DFT results

crystal, symmetry, system, theory, remark, result
trigonal YOF, -, Si-for-F substitution, G₀W₀@r²SCAN + r²SCAN relaxation energies, a charge may not be stable; the host's gap may be too narrow; not converged with the cell's size; not checked against measurements, trap level E_t − E_v (-/2-) 6.07 eV
reaction RhCp(CO)2* → RhCp(CO)* + CO* on Rh(111), -, -, optB88-vdW//rev-vdW-DF2, the same calculation in rev-vdW-DF2 missed its lab check; it probably has a faster way to split, activation energy (E_a) relative to the adsorbed reactant state 0.05 eV; apparent activation energy relative to the gas-phase reactant -3.13 eV
cubic Al3Sc, Pm-3m, Sc-on-Al antisite defect, r²SCAN + dilute-defect thermodynamics, not checked against measurements, "effective formation energy at 300 °C in the stoichiometric crystal 1.77 eV; apparent defect formation energy at 300 °C, 0.2 at.% excess Al 3.47 eV; apparent defect formation energy at 300 °C, 0.2 at.% excess Sc 0.00 eV"
InGaZnO4, P2/m, "vacancy of Ga, Ga and Zn ordered in rows, charge 0, spin 1/2, about C1 symmetry, nucleus: O with 1 Zn at 1.99 Å and 3 In at 2.15 to 2.18 Å, 2.8 Å from the atom with the most spin", r²SCAN on HSE06 geometries, the state is in doubt; in a test radical the isotropic part was over 25% off the all-electron value, a_iso(¹⁷O) 0.94 MHz; anisotropic ¹⁷O hyperfine coupling constant b (A∥ = a + 2b) -4.49 MHz
"BCl3 on NH-terminated TiN(111), with 1 ML NH in the next-layer N sites", -, "coverage 1.08 per nm², intact", vdW-DF2, not checked against measurements; an idealized termination, adsorption energy (negative if bound) -0.44 eV
tetragonal Al3Ti, I4/mmm, "0.2 at.% excess Ti, D022 structure", PBEsol + dilute-defect thermodynamics, the same calculation in r2SCAN missed its lab check on diffusion in compounds, "effective activation energy of diffusion perpendicular to the c axis at 300 °C, Ti interstitial mechanism, formation and migration included 4.29 eV"
OSiO adsorbed on Mo(110), -, -, optB88-vdW//rev-vdW-DF2, the same calculation in rev-vdW-DF2 missed its lab check, "energy of formation from H2O(g), SiH4(g) and H2(g) -3.43 eV"
amorphous In-Zn-O with In:Zn = 2:1, -, "O atom (neighbours Zn at 1.96 Å (which has 4 O), In at 2.12 Å (4 O), In at 2.19 Å (6 O), In at 2.56 Å (6 O); 2.78 Å from the defect) at an O vacancy holding one H (charge +1; as H on metal; the missing O was bonded to 3 In; nearest metals In at 1.8 Å, In at 2.1 Å, In at 3.5 Å, In at 3.6 Å and In at 3.6 Å)", HSE06 on r²SCAN geometries, such values missed their lab check; a learned potential made the glass; includes a lasting rearrangement of the glass, ¹⁷O quadrupole coupling C_Q (eQV_zz/h) -3.05 MHz; quadrupolar asymmetry parameter η_Q 0.24
reaction AlCpCl2* → AlCpCl* + Cl* on Al/Ir-terminated IrAl(110), -, -, harmonic transition-state theory on optB88-vdW//rev-vdW-DF2, the same calculation in rev-vdW-DF2 missed its lab check on barriers; the saddle has no imaginary mode on a rigid slab, "lg(k_fwd/s⁻¹) at 200 °C 8.2; lg(k_fwd/s⁻¹) at 300 °C 8.9; lg(k_fwd/s⁻¹) at 400 °C 9.5; log10 k_b (s⁻¹ per site, unit coverages) at 300 °C 9.0; log10 of the probability of reaction per surface impingement from the gas at 300 °C 0.0"
a 4-atom Ta cluster on monolayer WS2, -, "lowest form found, unreacted with the surface", r²SCAN+rVV10, this method missed its lab check; a much lower form may have been missed; rests on an intact structure that is metastable against reacting with the surface; the program warned about an electronic state, dissociation energy into adsorbed 2-atom and 2-atom clusters 6.29 eV
amorphous Si3N4 with 4.3 NH2 and 4.3 NH per 100 Å² of surface, -, "reaction N-H* + SiMe3(NEt2) → N-SiMe3* + HNEt2 (SiMe3(NEt2) = (diethylamino)trimethylsilane), 1.16 nm² cell, gas at 10 Pa", transition-state theory on ωB97M-V//r²SCAN+rVV10, r2SCAN+rVV10 missed its lab check on sticking probabilities; its edge-sharing tetrahedra may be unusually reactive; one patch of a glass that a learned potential made; the slab has a lower form, "activation energy of the reaction from the adsorbed state, from the local Arrhenius slope at 250 °C 1.55 eV; log k (base 10, k in s⁻¹) for the surface reaction from the adsorbed state at 250 °C -4.3; log10 of the backward rate constant (s⁻¹) at 250 °C -6.0; log10 of the reactive sticking coefficient at 250 °C -14.6"
tetragonal HfNi4As2, P42/mnm, r2SCAN structure, r²SCAN + Boltzmann transport with a constant mean free path, this method missed its lab check, apparent charge-carrier density from the modulus of the mean Hall constant at 295 K 12.1 ×10²² cm⁻³; μ_H(295 K) per nm of mean free path 0.426 cm2/V·s
the aqueous equilibrium [Al(C4H4O6)(H2O)4]⁺ ⇌ [Al(C4H3O6)(H2O)3] + H2O + H⁺, -, "ligand, in any protonation state: L-tartrate", LC-ωPBE-D3(BJ)/SMD//B3LYP-D4 with no outer waters and a literature proton hydration energy, the same calculation in ωB97M-V/SMD missed its lab check; the method's mean absolute error on like measurements is 4.1 log units, pKa value at 25 °C 0.9
dissociative electron attachment to gas-phase NFBr yielding NF⁻ + Br, -, -, r²SCAN-D4//ωB97X-D3(BJ), not checked against measurements, thermochemical threshold at 0 K 1.53 eV
"free-standing (101)-oriented film of polar orthorhombic HfO2 (Pmn21, 6 cation layers thick)", -, "indexed on a 3.4 × 5.1 × 3.8 Å cell, 1×2 cell, with 1 × (O²⁻ added on the positive face and O²⁻ taken off on the negative face) per 52 Å² cell", r²SCAN on r²SCAN+rVV10 geometries, "not checked against measurements; includes the effect of the field from its faces' net charge; it may have no barrier to the lower form; rough, as the bare film leaves this phase; only metastable", "reaction energy per pair of charges placed on the surfaces, relative to the clean slab (negative if favourable) 3.965 eV"
Cu(111) (clean surface), -, "reaction Ru(tmm)(CO)3 → Ru(tmm)(CO)2* + CO* (Ru(tmm)(CO)3 = tricarbonyl(trimethylenemethane)ruthenium) at a full inhibitor layer of hexafluoroacetylacetone (enol) (bound by Hhfac → C5HO2F6* + ½ H2; 2.7 per nm²), 1.48 nm² cell, gas at 10 Pa", transition-state theory on rev-vdW-DF2//r²SCAN+rVV10, "not checked against measurements; a higher saddle may lie on the way; from a constrained structure, not a true saddle; the inhibitors move aside, over an unknown barrier; with estimated vibrations", "activation energy of the reaction from the adsorbed state, from the local Arrhenius slope at 250 °C 2.32 eV; log k (base 10, k in s⁻¹) for the surface reaction from the adsorbed state at 250 °C -9.4; log10 of the site-normalized forward reaction rate in s⁻¹ at 250 °C, treating the reaction as irreversible -20.8"
homogeneous gas-phase protolytic reaction between AlF3 and N2H4 producing Al(NH2NH)F2 and HF, -, -, ωB97X-D3(BJ), -, interatomic distance R(Al-N) of the newly created bond in the first product 1.79 angstrom; MBO of the newly formed Al–N bond in product 1 1.49; first product's Hirshfeld charge on aluminum 0.66 e; r(H–F) for the bond formed in the second product 0.93 angstrom; H–F Mayer bond order in the second product (new bond) 0.97
"stepped 4H-SiC(0001) surface with bilayer steps, H-terminated except at the reaction site", -, "reaction SiCl3CH3(g) → SiCl2CH3* + Cl* (dissociative adsorption; SiCl2CH3 goes to the C atom and Cl to the Si atom) at an atom of a step's edge and a top atom bonded to it (bare C and bare Si), 2.62 nm² cell", transition-state theory on ωB97M-V//r²SCAN+rVV10, r2SCAN+rVV10 missed its lab check on barriers, "log10 r (r in s⁻¹ per free site), from the gas phase at 1 Torr and 1100 °C 1.7; log10 r (r in s⁻¹ per free site), from the gas phase at 1 Torr and 1350 °C 1.6; log10 r (r in s⁻¹ per free site), from the gas phase at 1 Torr and 1600 °C 1.5; log10 of the surface reaction rate constant in s⁻¹, starting from the adsorbed state, at 1100 °C 10.4; log10 of the surface reaction rate constant in s⁻¹, starting from the adsorbed state, at 1350 °C 10.6; log10 of the surface reaction rate constant in s⁻¹, starting from the adsorbed state, at 1600 °C 10.8"
(111) face of silicon with Cl at a coverage of 5.2 nm⁻² substituting for H in an original termination of one H per outermost atom, -, "recoil ejection of SiCl from the surface, kick along the outward normal to the group SiCl as a whole, which has 3 Si-Si bonds to the surface and whose Si lies 2.07 Å below the highest atom, 1.15 nm² cell at 0 K", r2SCAN, -, mean length of its Si-Si bonds to the surface (before the kick) 2.35 Å; Si-Cl bond length within the group (before the kick) 2.07 Å; summed Bader atomic charges of the moiety before the momentum kick -0.24 e
"near-interface Ge dangling bond backed by three Ge, HfO2 on Ge(001)", -, "0.6 Å into the Ge from interface 2, the lower (001) face of Ge against HfO2", r2SCAN, one site in one model; one charge is only metastable; the same calculation in HSE06 failed its lab check on Si and SiC, thermodynamic charge-state transition energy (+1/0) from the top of the germanium valence band -0.50 eV; thermodynamic charge-state transition energy (0/-1) from the top of the germanium valence band -0.24 eV
"magnesium-doped HfO2 in the polar Pca2_1 phase, Mg on 3.12% of cation sites with compensating V_O on 1.56% of O sites", -, "(111) film at -2% biaxial strain, one quasi-random Hf31MgO63 cell, uniform polarization reversal with oxygen crossing the cation planes, through Pbcm", r²SCAN+rVV10, -, transition-state cell volume normalized per cation site 31.92 Å³; computed energy gap (at the transition state) 4.02 eV
amorphous In-Zn oxide (In:Zn = 1:5), -, "Zn atom (neighbours O at 1.92, 1.93, 1.96 and 1.97 Å; nearest metal Zn at 2.79 Å; 3.03 Å from the defect) at interstitial H (charge 0; as H on metal; nearest metals Zn at 1.7 Å, Zn at 1.8 Å, Zn at 2.1 Å, Zn at 3.0 Å and Zn at 3.1 Å)", LAK on r²SCAN geometries, a learned potential made the glass; the structure isn't a minimum in HSE06; the isotropic part lacks core polarization; this form is never the stable one in HSE06, a_iso(⁶⁷Zn) -9.8 MHz; zinc-67 principal hyperfine parameter A of smallest magnitude -6.9 MHz; ⁶⁷Zn hyperfine principal value (intermediate in magnitude) -10.7 MHz; largest-magnitude ⁶⁷Zn A-tensor principal component -11.7 MHz
α-cristobalite SiO2(101) surface with 4.9 single silanol groups per nm², -, "Si atom (in a molecule with no bond to the surface; bonded to 3 H and N) of intact adsorbed SiH3(NiPr2), coverage 0.61 per nm²", r²SCAN on r²SCAN+rVV10 geometries, -, "atoms-in-molecules (AIM) charge on Si in the ground state 2.73 e; Bader charge of Si with the core hole (hole charge included) 2.05 e; number of electrons gained by the adsorbate on core-hole formation from Bader analysis, which overestimates the charge transfer 0.07"
the gas-phase reaction CH3NC(CH3)NCH2 → CH3CNCH3 + CH2N, -, -, ωB97M-V//PBE0-D3(BJ), not checked against measurements, ΔH_rxn at 298 K 312.2 kJ mol⁻¹